| Formula | Symmetry | System | Functional | Remark | Result | experiment |
|---|---|---|---|---|---|---|
| NaNiCu3As2 | R3m | - | DFT (r2SCAN) | - | volume 15.8 Å³ per atom | - |
| orthorhombic IrCaB2 | Pnma, orthorhombic | - | DFT-PBEsol | - | lowest plasma frequency ωp along any direction 2.29 eV; largest principal value of the plasma frequency tensor 3.27 eV; root mean square Fermi velocity 2.20 10⁵ m/s; resistivity scaling figure of merit ρ0 × λ 15.5 10⁻¹⁶ Ω m²; resistivity times electron mean free path along the axis where the product is smallest 11.7 10⁻¹⁶ Ω m²; resistivity times electron mean free path along the axis where the product is largest 21.7 10⁻¹⁶ Ω m² | - |
| double perovskite LaNaCs2Cl6 | - | - | r2SCAN+rVV10 | without LO-TO splitting | top zone-centre optical mode 287 cm^-1 | - |
| tetragonal Pt4RuNbSi | P4/mmm, tetragonal | - | DFT (r2SCAN) | - | net magnetic moment μ 0.08 μB/atom | - |
| Ba2ScVO6 | Fm-3m | - | DFT (r2SCAN) | - | high-frequency relative permittivity 5.86; lowest optical phonon frequency at Γ 27 cm^-1; maximum zone-center phonon frequency with LO-TO splitting 755 cm^-1; mean polar phonon frequency 27 cm^-1 | - |
| ZnICl | Pna21 | - | DFT (r2SCAN) | - | ρ 3.74 g/cm³; decomposition energy ΔEd (compound minus competing phases) 21 meV atom⁻¹; E_coh per atom 2.37 eV atom⁻¹ | - |
| monoclinic ordered Sn0.5Ge0.5F2 | P2_1, monoclinic | - | hybrid DFT (HSE06) | - | theoretical direct gap Eg^dir 5.24 eV | - |
| YBi2O3Cl3 | P21/m | - | DFT (r2SCAN) | - | high-frequency relative permittivity 4.82 | - |
| trigonal SmLiSe2 | P3m1, trigonal | - | DFT-PBEsol | - | f-electron excitation energy to the unoccupied bands in the Hubbard-I approximation 6.5 eV | - |
| monoclinic KRbTeSe2 | Cm, monoclinic | - | DFT (r2SCAN) | - | net magnetic moment μ 0.00 μB/atom | - |
| KCaBO3 | C2/m | - | DFT (r2SCAN) | - | high-frequency relative permittivity 2.75; lowest optical phonon frequency at Γ 85 cm^-1; maximum zone-center phonon frequency with LO-TO splitting 1331 cm^-1 | - |
| orthorhombic SnS | Ama2, orthorhombic | - | rev-vdW-DF2 | - | theoretical Eg 0.36 eV | SnS (orthorhombic, Pnma): band gap = 1.1 eV (approximate) |
| monoclinic GeF3 | P2_1, monoclinic | - | DFT (r2SCAN) | - | bulk modulus B0 18 GPa | - |
| rhombohedral Ti2CH | R-3m, rhombohedral | - | DFT (r2SCAN) | - | ΔHf -0.77 eV atom⁻¹ | - |
| tetragonal RbBCl4 | I4_1/a, tetragonal | - | DFT (LDA) | - | 1/α at 30.4 nm (TDDFT) 105.0 nm; 1/α at 58.4 nm (TDDFT) 9.9 nm; reflectivity at 30.4 nm (TDDFT) 0.43 %; reflectivity at 58.4 nm (TDDFT) 9.5 %; ratio of the absorption depth at 30.4 nm to that at 58.4 nm 10.6 | - |
| monoclinic Ga3Na3S4 | C2/m, monoclinic | - | DFT (r2SCAN) | - | volume 21.4 Å³ per atom | - |
| NiAs-type TiSb | - | - | DFT (r2SCAN) | - | ρ 6.39 g/cm³; decomposition energy ΔEd (compound minus competing phases) -53 meV atom⁻¹; E_coh per atom 4.18 eV atom⁻¹ | - |
| trigonal BiTeI | P3m1, trigonal | - | r2SCAN, static, by perturbation theory | - | powder-averaged static SHG coefficient 74.44 pm/V; largest zero-frequency second-harmonic coefficient d for co-polarized fields 110.90 pm/V | - |
| Ti4Mo3Zn | P4mm | - | anisotropic Eliashberg theory in PBEsol | - | critical temperature within the anisotropic Migdal–Eliashberg formalism 8.5 K | - |
| orthorhombic BaSi6 | Cmcm, orthorhombic | - | PBEsol, quasi-harmonic to first order | - | DFT-PBEsol average linear TEC in the range 300–1000 K 11.1 ppm/K; PBEsol coefficient of linear thermal expansion (CLTE) at 300 K, averaged over the three axes 9.9 ppm/K; GGA-PBEsol mean Grüneisen coefficient at 300 K 1.22; isochoric thermal pressure coefficient at 300 K calculated with the PBEsol functional 2.28 MPa/K | - |
| NaBaIr4As4 | Cmmm | - | r2SCAN+rVV10 | - | ΔHf -0.58 eV atom⁻¹ | - |
| tetragonal YCa2AgS4 | I4/mmm, tetragonal | - | hybrid DFT (HSE06) | - | ΔHf -1.92 eV atom⁻¹ | - |
| K2Na7Ca3O4 | R-3m | - | DFT (r2SCAN) | - | net magnetic moment μ 0.00 μB/atom | - |
| orthorhombic HgBaTeS | Cmc2_1, orthorhombic | - | r2SCAN with independent particles and vdW-DF-cx's gap, where absorption reaches 1 per μm | - | threshold energy hν for an absorption coefficient of 1 per micron 0.81 eV | - |
| monoclinic SnHg3F6 | P2_1/c, monoclinic | gap: G0W0, wavelength: 589, thickness: 500 | DFT (r2SCAN) | - | theoretical Kane energy EP of the lowest direct interband transition 3.33 eV | - |
| trigonal MnLiSe2 | P3m1, trigonal | - | DFT (r2SCAN) | - | volume 24.0 Å³ per atom | - |
| orthorhombic Ca2TlSbTe4 | Cmmm, orthorhombic | - | r2SCAN+rVV10 | - | lowest optical phonon frequency at Γ 38 cm^-1; maximum zone-center phonon frequency with LO-TO splitting 196 cm^-1 | - |
| tetragonal BeF2 | P4_12_12, tetragonal | - | r2SCAN, of the electrons alone, at long wavelengths | - | birefringence 0.004; refractive index 1.342 | BeF2 (amorphous): refractive index = 1.275 (at 589 nm) |
| tetragonal Na4K2S3 | I4/mmm, tetragonal | temperature: 300 | Boltzmann equation in PET-MAD (on a structure that the potential relaxed and DFT didn't) | - | direction-averaged lattice thermal conductivity at 300 K from the phonon BTE with a machine-learning interatomic potential 2.40 W m-1 K-1; largest principal value of the lattice thermal conductivity tensor at 300 K (machine learning interatomic potential, phonon BTE) 2.70 W m-1 K-1; κL along the lowest-κ direction at 300 K (MLIP, BTE) 1.70 W m-1 K-1; κL anisotropy (max/min) at 300 K from the phonon BTE with an ML potential 1.57; κL,avg (300 K, isotopically pure, BTE, MLIP) 2.40 W m-1 K-1; average phonon linewidth-to-frequency ratio at 300 K from the Boltzmann transport equation with a machine-learned interatomic potential 3.0 % | - |
| AlSi3As | Cc | - | a calculation of effective masses (r2SCAN on HSE06's structure, without spin-orbit coupling) | - | smallest principal effective mass of holes 0.22 m₀; highest hole effective mass in any crystal direction 0.75 m₀; vertical energy spacing from the valence band edge to the next band below 0.00 eV; smallest splitting between the lowest and next conduction bands near the conduction band minimum 0.18 eV; minimum VB1–VB2 splitting over states near the VBM 0.00 eV; energy separation between the CBM and the opposite-spin conduction band edge 0.00 eV | - |
| LaIrC | P213 | - | DFT (r2SCAN) | - | net magnetic moment μ 0.00 μB/atom | - |
| orthorhombic TlPtCsP2 | Cmcm, orthorhombic | - | r2SCAN+rVV10 | without LO-TO splitting | top zone-centre optical mode 503 cm^-1 | - |